Simulation summary

At the HSE06 hybrid DFT level, Au2MoO4 [#141] shows a theoretical direct band gap of 3.83 eV, a theoretical fundamental gap including spin–orbit effects of 3.25 eV, a mass per unit volume of 5.63 g/cm3 and a signed distance to the hull of all other phases (positive above) of 81 meV per atom.

According to HSE06 hybrid DFT, BaSi4O9 [P321] has a theoretical direct band gap of 6.46 eV.

According to HSE06 hybrid DFT, Gd2O5 [#12] has a theoretical direct band gap of 2.42 eV.

According to r2SCAN+U, Bi6Mg26Th4O43 [#2] has a theoretical direct band gap of 2.57 eV.